At the DFT-PBEsol level, In$_{2}$GaAlSe$_{6}$ (P-6m2) (at 1.5 GPa) shows an atomic volume of 23.8 Å³/atom.
According to rev-vdW-DF2, WMo$_{3}$Te$_{8}$ (Pmm2) ((010) biaxial strain, ε = +1.6%) (remark: doubtful) has an electron band mass of 0.55 m₀.
According to BLYP, Pb$_{3}$HfF$_{10}$ (Pmmm) (remark: doubtful: it includes the strain energy of another functional's geometry) has a formation energy per atom of -2.99 eV atom⁻¹.
According to DFT (LDA), Mg$_{2}$AgCd (Fm-3m) (uniaxial strain ε = +1% along [111]) has a calculated bandgap energy of 0.00 eV.
According to DFT-PBE, FeB-type titanium monosilicide (Pnma) has a D(E) averaged from about 0.2 eV below to about 0.2 eV above E$_{F}$ of 0.312 states/eV per atom.
At the DFT-PBE level, NaSbN$_{2}$ (R-3m) shows an atomic volume of 13.4 Å³/atom.
At the PW91 level, Cd$_{4}$SeTe$_{3}$ (P3m1) ((0001) biaxial strain, ε = -2%) (remark: doubtful: the gap is so narrow that the bands may be inverted) shows a directionally averaged hole effective mass (harmonic mean) of 0.127 m₀.
At the HSE06@PBE level, TaNbO$_{5}$ (Pm) (uniaxial strain ε = +1% along [001]) shows a calculated bandgap energy of 3.70 eV.
At the MS2 level, VNbSe4 (Cmmm) (-1% biaxial strain in the (001) plane) shows a D(E) averaged from about 0.2 eV below to about 0.2 eV above E$_{F}$ of 0.541 states/eV per atom, a spin polarization near the Fermi level of 42.36 % and a maximum site-projected spin moment of 1.428 Bohr magnetons.
At the WC level, Ti3HfCN3 (Amm2) (+1.5% biaxial strain in the (100) plane) shows a D(E) averaged from about 0.2 eV below to about 0.2 eV above E$_{F}$ of 0.377 states/eV per atom.
At the rigid-ion Morse (force field) level, SnGe$_{2}$SiO$_{8}$ (Immm) shows a Hill-averaged shear modulus G$_{H}$ of 140.4 GPa, a Young's modulus (Voigt–Reuss–Hill average) of 359.0 GPa, a highest zone-center phonon frequency of the computed cell of 967.8 cm-1 and an energy relative to the ordered Cmmm structure of -0.599 meV atom⁻¹.
At the DFT-PBE level, NbSi$_{4}$C$_{4}$Sn (Imm2) shows a D(E) averaged from about 0.2 eV below to about 0.2 eV above E$_{F}$ of 0.340 states/eV per atom.